Calculated properties

We ran HSE on Ba2Se3(001) surface (P-1, triclinic) (film thickness 19.5 Å) and found that its ionization potential is 4.68 eV. We ran optB86b-vdW on WMgCa2N4(010) surface (Pmn2_1, orthorhombic) (film thickness 12.8 Å) and found that its ionization potential is 3.27 eV. When CaBa2B2S6(100) surface (C2/m, monoclinic) (film thickness 14.9 Å) is calculated with HSE, the ionization potential is 4.91 eV. When FeLiCs2Cl6(110) surface (Fm-3m, cubic) (film thickness 7.1 Å) is calculated with HSE (remark: not the ground state), the ionization potential is 7.70 eV. We ran r2SCAN+D3(BJ)-ATM+SOC on AgYS2(100) surface (C2/m, monoclinic) (film thickness 13.0 Å) and found that its ionization potential is 5.09 eV. We ran LDA+U on a 2D sheet of MnS2O6F2 (P-3, trigonal) (3 monolayers) and found that its ionization potential is 7.09 eV. When Al5P3Sb2(100) surface (Imm2, orthorhombic) (film thickness 6.1 Å) is calculated with GGA-PBEsol, the ionization potential is 5.20 eV. We ran r²SCAN on WSi3C4(010) surface (Cm, monoclinic) (film thickness 6.2 Å) and found that its ionization potential is 4.59 eV. When VCa2O4(010) surface (Pbam, orthorhombic) (film thickness 4.6 Å) is calculated with r²SCAN, the ionization potential is 2.86 eV. We ran GGA-PBEsol on TlAgI2(100) surface (I4/mcm, tetragonal) (film thickness 8.2 Å) and found that its ionization potential is 5.85 eV. We ran r2SCAN+SOC on PdAsS(001) surface (P2_13, cubic) (film thickness 11.8 Å) and found that its ionization potential is 5.16 eV. We ran r²SCAN on TiCsSeS2(100) surface (P-1, triclinic) (film thickness 16.1 Å) and found that its ionization potential is 5.22 eV. We ran LDA on ZrCaO3(010) surface (Cmcm, orthorhombic) (film thickness 20.7 Å) and found that its ionization potential is 3.45 eV. When TaMg2N3(010) surface (C2/m, monoclinic) (film thickness 9.2 Å) is calculated with LDA, the ionization potential is 4.65 eV. When SiSn(10-10) surface (P-3m1, trigonal) (slab thickness 14.7 Å, H-passivated) is calculated with mTASK, the ionization potential is 4.57 eV. We ran r2SCAN+SOC on GaPtS(100) surface (P2_1, monoclinic) (film thickness 11.0 Å) and found that its ionization potential is 5.22 eV.